Computed values

[r2SCAN+rVV10 with HSE06 band edges] Sr₂SnS₄ [Ama2, orthorhombic], S_{Sn} defect (remark: further charges may be stable): transition level above valence band (+2/0) = 1.18 eV, transition level below conduction band (+2/0) = 2.43 eV, transition level above valence band (0/-2) = 2.13 eV, transition level below conduction band (0/-2) = 1.48 eV
[DFT (r2SCAN)] 4H-SiC [P63mc], Si on C's site next to interstitial H: transition level above valence band (+1/-1) = 1.46 eV